[r²SCAN] CaLaNi4In2 (Pmm2, No. 25): spectral extent of optical hyperbolicity = 0.00 eV, mean imaginary dielectric constant ε₂ due to interband transitions at wavelengths of 800 to 2500 nm = 41
[r²SCAN] LaNiCu (P-6m2): spectral extent of optical hyperbolicity = 0.00 eV, mean imaginary dielectric constant ε₂ due to interband transitions at wavelengths of 800 to 2500 nm = 35
[r²SCAN] V6MoRu (Amm2, No. 38): spectral extent of optical hyperbolicity = 0.00 eV, mean imaginary dielectric constant ε₂ due to interband transitions at wavelengths of 800 to 2500 nm = 52
[r²SCAN] CoNi (R-3m, No. 166): spectral extent of optical hyperbolicity = 0.00 eV, mean imaginary dielectric constant ε₂ due to interband transitions at wavelengths of 800 to 2500 nm = 41
[r²SCAN] LaMgZn (Pmma, No. 51): spectral extent of optical hyperbolicity = 0.00 eV, mean imaginary dielectric constant ε₂ due to interband transitions at wavelengths of 800 to 2500 nm = 45
[r²SCAN] CaAu6In5 (C2/m, No. 12): spectral extent of optical hyperbolicity = 0.00 eV, mean imaginary dielectric constant ε₂ due to interband transitions at wavelengths of 800 to 2500 nm = 63
[r²SCAN] BaAu2Ga5 (C2/m): spectral extent of optical hyperbolicity = 0.00 eV, mean imaginary dielectric constant ε₂ due to interband transitions at wavelengths of 800 to 2500 nm = 48
[r²SCAN] LaZn2Ga2 (I4/mmm): spectral extent of optical hyperbolicity = 0.00 eV, mean imaginary dielectric constant ε₂ due to interband transitions at wavelengths of 800 to 2500 nm = 28
[r²SCAN] Ca3PtCu (Pmmn, No. 59): spectral extent of optical hyperbolicity = 0.00 eV, mean imaginary dielectric constant ε₂ due to interband transitions at wavelengths of 800 to 2500 nm = 24
[r²SCAN] CrRu6Al5 (Cmmm, No. 65): spectral extent of optical hyperbolicity = 0.00 eV, mean imaginary dielectric constant ε₂ due to interband transitions at wavelengths of 800 to 2500 nm = 31
[r2SCAN+rVV10] SrNiBi3 (Pmn21, No. 31): spectral extent of optical hyperbolicity = 0.00 eV, mean imaginary dielectric constant ε₂ due to interband transitions at wavelengths of 800 to 2500 nm = 39
[r²SCAN] Sr2MgAl (P4/mmm, No. 123): spectral extent of optical hyperbolicity = 0.00 eV, mean imaginary dielectric constant ε₂ due to interband transitions at wavelengths of 800 to 2500 nm = 31
[r²SCAN] Fe2Ge (I4/mmm, No. 139): spectral extent of optical hyperbolicity = 0.00 eV, mean imaginary dielectric constant ε₂ due to interband transitions at wavelengths of 800 to 2500 nm = 30
[r²SCAN] Sr2IrPdGa4 (Amm2, No. 38): spectral extent of optical hyperbolicity = 0.00 eV, mean imaginary dielectric constant ε₂ due to interband transitions at wavelengths of 800 to 2500 nm = 34
[r²SCAN] La2PdGa7 (P-4m2, No. 115): spectral extent of optical hyperbolicity = 0.00 eV, mean imaginary dielectric constant ε₂ due to interband transitions at wavelengths of 800 to 2500 nm = 48
[r²SCAN] Y2PtGa (P4/mmm, No. 123): spectral extent of optical hyperbolicity = 0.00 eV, mean imaginary dielectric constant ε₂ due to interband transitions at wavelengths of 800 to 2500 nm = 42